Simulation summary

## scandium cobalt iridium boride (ScCoIr2B) [P4/mmm, #123]
DFT (r2SCAN) results
field gradient Vzz (Sc): -1.91 ×10²¹ V/m²
field gradient's asymmetry (Sc): 0.00
quadrupole coupling size (Sc): 10.2 MHz
highest NQR line (Sc): 2.18 MHz
field gradient Vzz (Co): -4.20 ×10²¹ V/m²
field gradient's asymmetry (Co): 0.00

## ZrNbW4 [F-43m]
DFT (r2SCAN) results
field gradient Vzz (Zr): 0.00 ×10²¹ V/m²
field gradient Vzz (Nb): 0.00 ×10²¹ V/m²
field gradient Vzz (W): -17.1 ×10²¹ V/m²
field gradient's asymmetry (W): 0.00

## strontium cobalt plutonium oxide (SrCoPuO5) [C2/c, #15]
r2SCAN+U results
field gradient Vzz (Sr): 13.0 ×10²¹ V/m²
field gradient's asymmetry (Sr): 0.25
quadrupole coupling size (Sr): 96.1 MHz
highest NQR line (Sr): 15.9 MHz
field gradient Vzz (Co): 2.70 ×10²¹ V/m²
field gradient's asymmetry (Co): 0.22

## Na2BiAtO6 [P21/c, #14]
DFT (r2SCAN) results
field gradient Vzz (Na): -0.85 ×10²¹ V/m²
field gradient's asymmetry (Na): 0.19
quadrupole coupling size (Na): 2.14 MHz
highest NQR line (Na): 1.07 MHz
field gradient Vzz (Bi): 4.16 ×10²¹ V/m²
field gradient's asymmetry (Bi): 0.98